Computed values

1. Zr2Ir3Pt3B2 (P4mm): MACE-MPA-0 (machine-learned potential) (remark: doubtful: it relaxed to a cell whose proportions differ from the given one's by over 8%; without LO-TO splitting) highest optical phonon frequency at Γ 617 cm-1